Task: estimate the r2SCAN result for hexagonal CsIrS2 (P63/mmc, hexagonal).
Answer: computed widest gap near the Fermi level 1.506 eV and computed gap between filled and empty levels 1.506 eV

Task: estimate the v2-sregTM result for a tetragonal Nb3Au(110) slab (P4/mmm, tetragonal) (thickness t = 7.1 Å).
Answer: work function 4.5 eV

Q: What does r2SCAN give for the Ni_{Cu}[0] defect (next to 8 Al, 5 Cu and 1 Ni) in tetragonal PtNi2Cu3Al6 (P4mm, tetragonal) (48 atoms per supercell)?
A: The mean outward shift of the defect site's first shell of neighbours is -0.030 Å and the largest shift of a host atom is 0.202 Å.

Task: estimate the r2SCAN result for the Nb_{Mo} defect (15-fold site) in orthorhombic Mo3NiB3 (Cmcm, orthorhombic) (substitution level 1/18).
Answer: density of states within about 0.4 eV of the Fermi level 0.357 states/eV per atom

Q: What does HSE12 give for a tetragonal HfTa5Mo4(110) slab (P4/mmm, tetragonal) (thickness t = 6.8 Å) (remark: doubtful: it includes the strain energy of another functional's geometry)?
A: The surface energy is 2.8 J/m2.

Task: estimate the SevenNet-l3i5 (machine-learned potential) result for tetragonal LaY2O4I (P4/mmm, tetragonal).
Answer: volume 20 Å³/atom

Q: What does r2SCAN give for the In_{Ag} defect (6-fold site) in cubic YAg5 (F-43m, cubic) (substitution level 1/20)?
A: The lattice constant a is 7.780 Å, the mean distance from the doped site to its 6 nearest neighbours is 2.765 Å and the change in volume per atom is 0.959 %.

Task: estimate the LDA result for an atomically thin sheet of monoclinic PbMn2Br6 (C2/m, monoclinic) (1-layer-thick film).
Answer: electron affinity 4.5 eV

Task: estimate the PBEsol result for the Ir_{Ag}[0] defect in tetragonal Ba2IrAgC (P4/mmm, tetragonal) (vs. pure elements, 30 atoms/cell).
Answer: defect formation energy 1.4 eV

Task: estimate the r2SCAN result for the (110) surface of CsK2Sb (Fm-3m) (12.1 Å film).
Answer: electron affinity 1.8 eV
Measurements on CsK2Sb (Fm-3m) find an electron affinity of 1.1 eV.

Q: What does optPBE-vdW give for the Vac_{Hf}[0] defect in monoclinic Hf2VSnS8 (P2/m, monoclinic) (36 atoms per supercell)?
A: The net spin moment of the cell is 1.001 μB and the largest spin moment on one atom is 0.193 μB.

Task: estimate the r2SCAN result for the Pb_{Mg} defect in rhombohedral Mg2AuZn3 (R-3m, rhombohedral) (12.5% Pb doping).
Answer: lattice constant a 5.216 Å, lattice constant c 13.02 Å, mean distance from the doped site to its 16 nearest neighbours 3.189 Å and change in volume per atom 3.045 %

Task: estimate the r2SCAN result for the S_{P} defect (site 3 of 4) in trigonal Ga2AlP2As (P3m1, trigonal) (substitution level 1/12).
Answer: lattice constant a 3.918 Å, lattice constant c 19.13 Å, mean distance from the doped site to its 4 nearest neighbours 2.460 Å and change in volume per atom 0.389 %

Task: estimate the PBEsol result for the (100) surface of Ta2NbMo5 (I4/mmm) (11.2 Å film).
Answer: computed band gap 0.0 eV

Task: estimate the HSE06 result for Se substituting for B in Sc2Rh5ZnB2 (P4/mbm) (1 in 8).
Answer: substitution energy 1.6 eV

Task: estimate the r2SCAN result for the La_{K}[0] defect (site 2 of 2) in rhombohedral RbK2LaI6 (R3, rhombohedral) (vs. pure elements, 30 atoms/cell).
Answer: defect formation energy 1.7 eV

Q: What does PBEsol give for the Er_{Sr} defect (8-fold site) in orthorhombic SrHfO3 (Cmcm, orthorhombic) (12.5% Er doping)?
A: The lattice constant a is 8.065 Å, the lattice constant b is 8.160 Å, the lattice constant c is 8.167 Å, the mean distance from the doped site to its 8 nearest neighbours is 2.665 Å and the change in volume per atom is -0.544 %.

Q: What does r²SCAN+SOC give for the (100) surface of Ba2Sr3Pd (Immm) (6.6 Å film)?
A: The density of states within about 0.2 eV of the Fermi level is 1.160 states/eV per atom.

Q: What does PBEsol+D3(BJ) give for a monoclinic Cs2PbSbH(010) slab (P21/m, monoclinic) (thickness t = 13.9 Å) (remark: doubtful: it includes the strain energy of another functional's geometry)?
A: The surface energy is 0.5 J/m2.

Q: What does HSE06 give for a cubic In3Sn(111) slab (Pm-3m, cubic) (thickness t = 8.1 Å) (remark: doubtful: it includes the strain energy of another functional's geometry)?
A: The surface energy is 0.3 J/m2.

Q: What does HSEsol give for the Bi_{Cu}[0] defect in orthorhombic AgCuBiO4 (Imma, orthorhombic) (28 atoms per supercell)?
A: The net spin moment of the cell is 3.117 μB and the largest spin moment on one atom is 0.715 μB.

Task: estimate the BLYP result for the Cu_{Cr}[0] defect in tetragonal CuZnCr4S8 (I-4m2, tetragonal) (vs. pure elements, 28 atoms/cell) (remark: doubtful: it includes the strain energy of another functional's geometry).
Answer: defect formation energy 2.5 eV

Task: estimate the PBEsol result for a neutral O vacancy in Ba2Mn2As2O (C2/m) (28-atom cell).
Answer: net spin moment of the cell 0.000 μB and largest spin moment on one atom 3.490 μB

Q: What does r2SCAN give for a tetragonal CaMgCu(100) slab (P4/nmm, tetragonal) (thickness t = 4.2 Å) (remark: doubtful)?
A: The density of states within about 0.2 eV of the Fermi level is 0.499 states/eV per atom.

Task: estimate the GLLB-SC result for MgGa2SeSTe2 (P1).
Answer: computed band gap 2.9 eV

Task: estimate the PBEsol result for the (110) surface of MgHfIr2 (Fm-3m) (6.7 Å film) (remark: doubtful).
Answer: density of states within about 0.2 eV of the Fermi level 0.545 states/eV per atom

Task: estimate the MS-PBEl result for cubic Fe5Al8 (I-43m, cubic).
Answer: density of states within about 0.4 eV of the Fermi level 0.361 states/eV per atom, spin polarisation near the Fermi level -38.32 % and largest spin moment on one atom 1.993 μB

Task: estimate the LDA result for a tetragonal Mn2AlSi(110) slab (P4/mmm, tetragonal) (thickness t = 8.1 Å).
Answer: net moment 1.1 μB/atom

Task: estimate the HSE06 result for the V_{Te}[0] defect in monoclinic SnSTe (C2, monoclinic) (36 atoms per supercell).
Answer: computed widest gap near the Fermi level 1.724 eV and computed gap between filled and empty levels 1.724 eV

Q: What does HSE06 give for trigonal TiMn2O6 (P-31m, trigonal) (remark: not the ground state)?
A: The largest spin moment on one atom is 2.706 μB.

Q: What does HSE06 give for hexagonal Zr3CuAl3Si2 (P-62m, hexagonal)?
A: The computed band gap is 0.0 eV.

Q: What does HSE06 give for the As_{Si} defect (next to 6 Pt and 3 Ti) in monoclinic Ti3Pt4Si4 (C2/m, monoclinic) (substitution level 1/12)?
A: The density of states within about 0.4 eV of the Fermi level is 0.278 states/eV per atom.